SnMgKCsS<sub>4</sub> (space group I222) by r2SCAN+rVV10 → excess enthalpy over a mechanical mixture of I-42m Cs<sub>2</sub>MgSnS<sub>4</sub> and I-42m K<sub>2</sub>MgSnS<sub>4</sub> 13.19 meV atom⁻¹